{"formula": "lone Sb atom adsorbed on H-covered Si(100)-2×1 (two H per dimer, one on each Si atom)", "case": "non-reacted adsorption configuration", "xc": "rev-vdW-DF2", "remark": "the same calculation in r2SCAN+rVV10 missed its lab check; rests on an intact structure that is metastable against reacting with the surface", "single-atom adsorption strength relative to the gas-phase atom (higher = more strongly bound) [eV]": 0.49}